When the (11-20) surface of Si2CGe (P3m1) (5.2 Å film) is calculated with DFT (LDA) (remark: doubtful: it includes the strain energy of another functional's geometry), the surface energy σ is 0.9 J/m2. When the (11-20) surface of RbKH2 (R-3m) (4.1 Å film) is calculated with PBE+D3(BJ) (remark: doubtful: it includes the strain energy of another functional's geometry), the surface energy σ is 0.3 J/m2. We ran DFT (r2SCAN) on the Li₂Sn₅ (100) surface (P4/mbm, #127) (5.1 Å film) (remark: doubtful: it includes the strain energy of another functional's geometry) and found that its surface energy σ is 0.5 J/m2. We ran DFT (PBEsol) on the Sr₂CuO₃ (001) surface (Immm, #71) (19.1 Å film) (remark: doubtful: it includes the strain energy of another functional's geometry) and found that its surface energy σ is 0.7 J/m2. We ran DFT (PBEsol) on the ordered Cd₀.₂Zn₀.₈S₀.₈Te₀.₂ (010) surface (R3m, #160) (8.0 Å film) (remark: doubtful: it includes the strain energy of another functional's geometry) and found that its surface energy σ is 0.4 J/m2. When the In₂NSb (112̄0) surface (R3m, #160) (7.8 Å film) is calculated with PET-OMAD-S (machine-learned potential), the surface energy σ is 0.2 J/m2. When the ordered PbSe₀.₆Te₀.₄ (100) surface (C2/m, #12) (12.7 Å film) is calculated with PET-OMAD-S (machine-learned potential), the surface energy σ is 0.4 J/m2. We ran DFT (PBEsol) on the LaAlTe₃ (100) surface (I4̄m2, #119) (6.6 Å film) and found that its surface energy σ is 0.5 J/m2. We ran PET-OMAD-S (machine-learned potential) on the VIrO₄ (100) surface (Cmmm, #65) (12.6 Å film) and found that its surface energy σ is 1.1 J/m2. We ran PET-MAD-S 1.6 (machine-learned potential) on the orthorhombic FeTe₂ (001) surface (7.8 Å film) and found that its surface energy σ is 1.1 J/m2. We ran DFT (PBE) on the Be₃ZnO₄ (010) surface (Amm2, #38) (6.8 Å film) and found that its surface energy σ is 2.7 J/m2. When the β-BaZn₂As₂ (101) surface (I4/mmm, #139) (3.9 Å film) is calculated with PET-OMAD-S (machine-learned potential), the surface energy σ is 0.6 J/m2. We ran rigid-ion Morse (force field) on the (100) surface of MgZn3O4 (Imm2) (8.6 Å film) and found that its surface energy σ is 1.1 J/m2. We ran PET-OMat-S (machine-learned potential) on the Ni₂Cu₃ (101̄1) surface (R3̄m, #166) (4.3 Å film) and found that its surface energy σ is 2.0 J/m2. When the (001) surface of EuS (Fm-3m) (5.7 Å film) is calculated with DFT (PBE) (remark: doubtful: it includes the strain energy of another functional's geometry), the surface energy σ is 0.4 J/m2. We ran PBE+D3 on the (010) surface of GeSe2 (Fdd2) (15.5 Å film) (remark: doubtful: it includes the strain energy of another functional's geometry) and found that its surface energy σ is 0.3 J/m2. When the CaCo₂P₂ (100) surface (I4/mmm, #139) (5.7 Å film) is calculated with SevenNet-l3i5 (machine-learned potential), the surface energy σ is 1.2 J/m2. When the WTa₂ (010) surface (Fmmm, #69) (6.9 Å film) is calculated with DFT (PBEsol), the surface energy σ is 2.9 J/m2. When the scheelite-type CaWO₄ (001) surface (5.8 Å film) is calculated with SCAN (remark: doubtful: it includes the strain energy of another functional's geometry), the surface energy σ is 0.6 J/m2. We ran DFT (PBEsol) on the Cs₂GeI₆ (111) surface (Fm3̄m, #225) (19.6 Å film) and found that its surface energy σ is 0.1 J/m2. When the Li₂SnN₂ (112̄0) surface (P3̄m1, #164) (6.5 Å film) is calculated with PBE+D3(BJ) (remark: doubtful: it includes the strain energy of another functional's geometry), the surface energy σ is 1.8 J/m2. When the monoclinic Ga₂O₃ (100) surface (11.9 Å film) is calculated with DFT (PBEsol), the surface energy σ is 0.6 J/m2. We ran MACE-MPA-0 (machine-learned potential) on the TiSiO₄ (100) surface (Cmmm, #65) (12.5 Å film) and found that its surface energy σ is 0.6 J/m2. When the Ca₃H₂I₄ (100) surface (I4/mmm, #139) (4.5 Å film) is calculated with DFT (PBEsol), the surface energy σ is 0.2 J/m2. When the ω-Ti (0001) surface (3.7 Å film) is calculated with PET-MAD-S 1.6 (machine-learned potential), the surface energy σ is 2.1 J/m2. Measurements on Ti (phase not stated) find a mean surface energy of 1.7 J/m² (high temperature, printed temperature unit doubtful). When the ordered Ta₀.₅Nb₀.₅As (010) surface (Imm2, #44) (3.4 Å film) is calculated with DFT (LDA) (remark: doubtful: it includes the strain energy of another functional's geometry), the surface energy σ is 2.1 J/m2. When the (100) facet of clinocervantite (SbO₂) (8.7 Å film) is calculated with PET-OMAD-S (machine-learned potential), the surface energy σ is 1.3 J/m2. We ran SevenNet-0 (machine-learned potential) on the (11-20) surface of RuCo (R-3m) (5.2 Å film) (remark: not the ground state) and found that its surface energy σ is 2.7 J/m2. When the HfSiTe (100) surface (P4/nmm, #129) (5.5 Å film) is calculated with WC (remark: doubtful: it includes the strain energy of another functional's geometry), the surface energy σ is 1.6 J/m2. We ran PET-OMAD-S (machine-learned potential) on the (10-10) surface of InGa2P3 (P63mc) (3.4 Å film) and found that its surface energy σ is 0.6 J/m2. We ran PET-OMAD-S (machine-learned potential) on the Cd₃SSeTe (010) surface (Imm2, #44) (6.6 Å film) and found that its surface energy σ is 0.3 J/m2. When the ordered K₀.₅Na₀.₅LiTe (110) surface (Pmma, #51) (9.3 Å film) is calculated with SevenNet-l3i5 (machine-learned potential), the surface energy σ is 0.3 J/m2.